DFT results

[r2SCAN ΔSCF] m-HfO2(010) with TiN(001) top and bottom electrodes and 3.7 additional O atoms per nm², added Nb atom (bonded to 6 O at 1.80 to 2.21 Å; 2.9 Å into the monoclinic HfO2(010) from the electrode's outer plane) at Nb on Hf's site (2.9 Å into the monoclinic HfO2(010) from the electrode's outer plane) in a stack (remark: atoms' shifts narrowly missed their lab check; one small model of the interface; a final state screened by an electron from the metal, up to 1 eV under the poorly screened one; the oxide's binding energies are probably too high): shift in Nb 3d core-electron binding energy (CEBE) on going from NbF5 gas (vacuum-level zero) to the solid (Fermi-level zero) = -11.22 eV